First-principles data

DFT (r2SCAN) run on a-InGaZnO4 (cooling rate 3 K/ps), Zn atom (bonded to 4 O; 3.73 Å from the defect) at an O vacancy holding one H (charge +1; as H on metal; the missing O was bonded to 2 Ga and 1 Zn; nearest metals Ga at 1.8 Å, Ga at 2.0 Å, Zn at 2.7 Å, Zn at 2.9 Å and Zn at 3.2 Å) (remark: not checked against measurements; a learned potential made the glass; without the cell's charged background, about 0.2 eV higher per unit of positive charge; with the core hole its sign may differ) finished: Zn 1s BE shift (initial state only) vs. mean Zn BE of the defect-free film = 0.03 eV, Zn 1s binding energy shift without final-state effects, relative to the same atom in the absence of the defect = -0.05 eV